At the GGA-PBE level, beta-TaNO in No. 14 (-3.6% axial strain in the [001] direction) shows a lowest optical-branch frequency at the BZ center (negative for an imaginary mode) of 122.2 cm-1.
According to GGA-PBE, tetragonal NaGaF₄ in No. 119 has a lowest optical-branch frequency at the BZ center (negative for an imaginary mode) of -63.22 cm-1, a direction-averaged optical dielectric constant of 2.021, a zero-frequency electronic refractive index (directional average) of 1.422 and a double refraction (n_e − n_o) of 0.014.
At the GGA-PBEsol level, trigonal Fe₃CoMn₂ in No. 156 shows an electronic density of states near the Fermi level (within about 0.2 eV) of 1.334 states/eV per atom.
According to SevenNet-l3i5 (machine-learned potential), TiO2 in P42/nmc has a lowest optical-branch frequency at the BZ center (negative for an imaginary mode) of 96.80 cm-1.